DFT results

r2SCAN+rVV10 gives Pu2URb2S6 (space group #12) a theoretical band gap of 0.64 eV.

DFT (r2SCAN) gives Tb2Co7B3 (space group P6/mmm) an electrons per atom (filled shells, Tb 5d) of 2.3, a band centre from the Fermi level (filled shells, Tb 5d) of -2.91 eV, an electrons per atom (filled shells, Co 3d) of 7.8, a band centre from the Fermi level (filled shells, Co 3d) of -2.41 eV, an electrons per atom (filled shells, B 2p) of 2.6 and a band centre from the Fermi level (filled shells, B 2p) of -4.03 eV.

DFT (r2SCAN) gives BiAu9Sr2 (space group #166) an electrons per atom (filled shells, Au 5d) of 9.8, a band centre from the Fermi level (filled shells, Au 5d) of -4.52 eV, an electrons per atom (filled shells, Bi 6s) of 2.0, a band centre from the Fermi level (filled shells, Bi 6s) of -10.79 eV, an electrons per atom (filled shells, Bi 6p) of 3.6 and a band centre from the Fermi level (filled shells, Bi 6p) of -2.28 eV.

r2SCAN+U+rVV10 predicts that CuBiRbCl6 (space group #5) has a sizes of spin moments (with spin-orbit coupling, Cu) of 0.61 μB and a net spin moment (with spin-orbit coupling) of 1.00 μB per formula unit.

DFT (r2SCAN) predicts that ZnCu3Ba (space group #11) has a unscreened plasma energy of free electrons of 3.69 eV, a least unscreened plasma energy over polarisations of 2.20 eV, a lowest plasmon of 7.78 eV, a plasmonic quality −ε1/ε2 at 633 nm of 0.65, a sunlight absorbed by an opaque piece of 38 % and a daylight through a 10 nm film of 35 %.

DFT (r2SCAN) gives CuAg2BaF6 (space group #14) an elastic constant (C11) of 85.8 GPa, an elastic constant (C12) of 62.5 GPa, an elastic constant (C13) of 45.9 GPa, an elastic constant (C22) of 95.2 GPa, an elastic constant (C23) of 42.2 GPa and an elastic constant (C33) of 60.6 GPa.

r2SCAN+rVV10 gives SnZrSeS3 (space group #31) a nearest neighbours (Zr–S) of 2.55 Å, a nearest neighbours (Sn–S) of 2.58 Å and a nearest neighbours (Sn–Se) of 2.65 Å.

DFT (r2SCAN) predicts that AlPt12Mg3 (space group #123) has a colour CIELAB (L*) of 85, a colour CIELAB (a*) of -4, a colour CIELAB (b*) of 0.00 and a colour CIELAB (C*) of 4.

r2SCAN+rVV10 predicts that Sr2SeBr2 (space group R-3m) has a hole mass (in the ab plane) of 1.4 m_e and a hole mass (along c) of 19 m_e.

r2SCAN+rVV10 gives AgKTe (space group #194) a hole mass (in the ab plane) of 0.25 m_e and a hole mass (along c) of 3.0 m_e.

DFT (r2SCAN) gives Ni2IrPdAl4 (space group R-3m) an absorption of a small sphere in water (400 to 700 nm) of 24 μm²/μm³ and an absorption of a small sphere in water (700 to 1350 nm) of 4.7 μm²/μm³.

DFT (r2SCAN) gives GaPtPdMg (space group #216) a density of 11 g/cm³.